DFT results

At the r²SCAN+rVV10 level, sodium ozonide (NaO3) (space group Imm2, orthorhombic) shows a calculated bandgap of 1.63 eV.

At the r²SCAN+rVV10 level, Cu5S4Sb (space group Cmc21, orthorhombic) shows a total magnetic moment per atom of 0.00 μB/atom.

At the PBE0 level, beryllium metaphosphate (BeP2O6) (space group C2, monoclinic) shows a calculated minimum vertical gap between the valence and conduction bands of 9.18 eV, a crystal density of 2.72 g/cc and a formation energy with respect to competing phases of 10 meV atom⁻¹.

According to DFT (r2SCAN), Ca4Gd3At17 (space group Cm) has a calculated minimum vertical gap between the valence and conduction bands of 1.55 eV.